Computed values

Crystal	Symmetry	Case	Theory	Result
Mo3Al	No. 223	O bound to the Al vacancy, O adjacent to 4 Mo	r2SCAN	Bader charge of O -1.14 e; Bader volume of O 9.5 Å³
hydroxylated α-phase Al2O3(0001) with 15.3 bridging OH per nm², after replacing 10.2 OH per nm² with F	-	1.37 nm² supercell	r2SCAN+rVV10	mean Bader charge before the modification (surface Al bonded to 2 F of the added atoms) 2.60 e; mean Bader charge after the modification (surface Al bonded to 2 F of the added atoms) 2.61 e; mean length of the intact back bonds to O before the modification (surface Al bonded to 2 F of the added atoms) 1.900 Å; mean length of the intact back bonds to O after the modification (surface Al bonded to 2 F of the added atoms) 1.885 Å